{"formula": "zinc-blende GaP", "sg": "F-43m, No. 216", "case": "Li replacing Ga, charge -2, atom: Ga with 4 P at 2.31 to 2.38 Å, 3.8 Å from the defect", "xc": "PBEsol ΔSCF on r2SCAN geometries", "remark": "such values missed their lab check, which had only other elements; one k-point can split like atoms by about 0.3 eV", "core-level Ga 2p binding-energy shift (relative to the perfect crystal) [eV]": -0.64}
{"formula": "amorphous indium-gallium oxide (1:5 In:Ga)", "case": "Ga atom (neighbours O at 1.81, 1.82, 1.89 and 1.93 Å; nearest metal Ga at 2.79 Å; 2.06 Å from the defect) at an O vacancy (charge +2; the missing O was bonded to 3 Ga; nearest metals Ga at 1.7 Å, Ga at 2.1 Å, Ga at 2.2 Å, Ga at 2.5 Å and Ga at 3.3 Å)", "xc": "r2SCAN ΔSCF", "remark": "not checked against measurements; a learned potential made the glass; without the cell's charged background, about 0.2 eV higher per unit of positive charge", "core-level Ga 2p binding-energy shift (relative to its element's mean in the defect-free film) [eV]": 0.50}
{"formula": "amorphous indium-gallium oxide (1:2 In:Ga)", "case": "Ga atom (neighbours O at 1.85, 1.87, 1.93 and 2.02 Å; H at 1.72 Å; nearest metal Ga at 2.89 Å; 1.72 Å from the defect) at interstitial H (charge -1; as H on metal; nearest metals Ga at 1.7 Å, In at 1.9 Å, Ga at 3.0 Å, Ga at 3.3 Å and In at 3.3 Å)", "xc": "HSE06 ΔSCF on r2SCAN geometries", "remark": "not checked against measurements; a learned potential made the glass; usually not the lowest form at this charge; without the cell's charged background, about 0.2 eV higher per unit of positive charge", "core-level Ga 2p binding-energy shift (relative to its element's mean in the defect-free film) [eV]": -0.05}
{"formula": "non-crystalline In–Ga–Zn oxide with [In]:[Ga]:[Zn] = 1:3:2", "case": "Ga atom (neighbours O at 1.78, 1.82, 1.87 and 1.95 Å; nearest metal Ga at 2.75 Å; 2.37 Å from the defect) at an O vacancy (charge +2; the missing O was bonded to 1 In and 2 Ga; nearest metals Ga at 2.4 Å, In at 2.5 Å, Ga at 2.5 Å, Zn at 2.9 Å and Zn at 3.3 Å)", "xc": "LAK ΔSCF on r2SCAN geometries", "remark": "not checked against measurements; a learned potential made the glass; without the cell's charged background, about 0.2 eV higher per unit of positive charge", "core-level Ga 2p binding-energy shift (relative to its element's mean in the defect-free film) [eV]": 0.43}